Simulation summary

orthorhombic Sn4RhSm4(1 2 0) (space group Pnma); r²SCAN; vacuum work function: 3.40 eV
monoclinic Pd7Fe2(0 0 1) (space group C2/m); r²SCAN; vacuum work function: 4.68 eV
orthorhombic Ti4CN6(1 0 1) (space group Immm); r²SCAN; vacuum work function: 3.87 eV
SrAl2Ge2 (space group P-3m1), (01-11) surface; r²SCAN; vacuum work function: 3.38 eV